First-principles data

crystal & system & theory & remark & result \\
\hline
initially bare Mo(110), then modified (added H: 1.2 per nm²) & recoil ejection of MoH from the surface, kick along the outward normal to the group MoH as a whole with ligands that it shared with its neighbours, which has 10 Mo-Mo and 2 H-Mo bonds to the surface and whose Mo lies 1.11 Å below the highest atom, 0.84 nm² cell at 0 K, one trajectory after a recoil of 7.852 eV & r2SCAN molecular dynamics & - & increase in potential energy at t = 13.99 fs 0.93 eV; increase in potential energy at t = 27.19 fs 2.05 eV; increase in potential energy at t = 44.79 fs 3.32 eV; increase in potential energy at t = 62.39 fs 4.43 eV; increase in potential energy at t = 82.19 fs 5.41 eV; increase in potential energy at t = 108.59 fs 6.35 eV \\
clean Si(100)-p(2×2) buckled-dimer surface after addition of 6.8 HF per nm² & recoil ejection of H from the surface, PKA: H with 1 H–Si bond to the surface, depth from topmost atom: 1.88 Å, E_PKA = 3.729 eV, direction: outward normal, cell: 1.18 nm², temperature: 0 K, one trajectory & r2SCAN molecular dynamics & - & increase in potential energy at t = 2.13 fs 1.15 eV; increase in potential energy at t = 4.97 fs 2.58 eV; increase in potential energy at t = 9.29 fs 3.16 eV; increase in potential energy at t = 15.43 fs 3.40 eV; increase in potential energy at t = 23.41 fs 3.51 eV; increase in potential energy at t = 33.91 fs 3.55 eV \\
Si₀.₅Ge₀.₅(100)-(2 × 1) with singly H-capped dimer atoms and 3.3 × 10¹⁴ cm⁻² of added O & recoil ejection of O from the surface, 12.35 eV primary knock-on atom O, 1.36 Å deeper than the outermost atom, 2 O–Si bonds to the slab, directed along the normal toward vacuum, 1.22 nm² cell, 0 K, one simulation & r2SCAN molecular dynamics & - & increase in potential energy at t = 58.73 fs 9.85 eV; increase in potential energy at t = 80.17 fs 9.06 eV \\
free monolayer of h-BN & one impact of a neutral 50 eV Ar atom, incident at 75° from the normal, on a line that passes 1.75 Å from N at the top and 1.78 Å from B at the top, slab at 0 K, depths below the host's highest atom, negative above it & r2SCAN molecular dynamics & one trajectory, not a mean & increase in potential energy at t = 108.9 fs 1.95 eV; increase in potential energy at t = 149.2 fs 1.98 eV \\
initially bare Ru(0001), then modified (added Cl: 5.3 per nm²) & recoil ejection of RuCl from the surface, kick along the outward normal to the group fragment of 1 Ru and 1 Cl as a whole with ligands that it shared with its neighbours, which has 9 Ru-Ru and 2 Cl-Ru bonds to the surface and whose Ru lies 1.96 Å below the highest atom, 0.76 nm² cell at 0 K, one trajectory after a recoil of 9.321 eV & r2SCAN molecular dynamics & - & increase in potential energy at t = 153.76 fs 7.42 eV; increase in potential energy at t = 198.42 fs 7.90 eV; increase in potential energy at t = 256.47 fs 8.05 eV \\
β-Si₃N₄ (0001) with surface densities of 6.0 F and 6.0 NH per square nanometre & recoil ejection of SiF from the surface, kick 50° from the outward normal at a random open azimuth to the group SiF as a whole, which has 3 Si-N bonds to the surface and whose Si lies 1.28 Å below the highest atom, 1.50 nm² cell at 0 K, one trajectory after a recoil of 27.73 eV & r2SCAN molecular dynamics & - & increase in potential energy at t = 7.63 fs 5.42 eV; increase in potential energy at t = 16.32 fs 9.66 eV; increase in potential energy at t = 26.3 fs 11.38 eV; increase in potential energy at t = 38.73 fs 14.40 eV; increase in potential energy at t = 53.32 fs 15.36 eV; increase in potential energy at t = 70.2 fs 16.56 eV \\
pristine Ge(100) in the p(2×2) buckled-dimer reconstruction after an uptake of 12.5 Cl atoms nm⁻² & recoil ejection of Cl from the surface, 4.793 eV Cl recoil perpendicular to and away from the surface, outermost site, 1 Cl–Ge surface bond, cell area 1.28 nm², 0 K, one run & r2SCAN molecular dynamics & - & increase in potential energy at t = 10.25 fs 0.64 eV; increase in potential energy at t = 22.34 fs 1.64 eV; increase in potential energy at t = 36.59 fs 2.43 eV; increase in potential energy at t = 53.71 fs 2.99 eV; increase in potential energy at t = 73.73 fs 3.37 eV; increase in potential energy at t = 100.05 fs 3.62 eV \\
(101) face of low-cristobalite SiO₂ carrying 4.9 Cl atoms per nm² & one impact of a neutral 25 eV Ar atom, normal incidence at 0 K, aimed 0.1 Å off the highest Si, the path missing an Cl 1.9 Å above the top by 0.79 Å and a top-level Si by 0.10 Å, z measured downward from the host's highest atom, negative above it & r2SCAN molecular dynamics & one trajectory, not a mean & increase in potential energy at t = 1.2 fs -0.01 eV; increase in potential energy at t = 7.1 fs 0.10 eV; increase in potential energy at t = 13 fs 1.10 eV; increase in potential energy at t = 19 fs 6.06 eV; increase in potential energy at t = 24.3 fs 10.70 eV; increase in potential energy at t = 29 fs 7.87 eV \\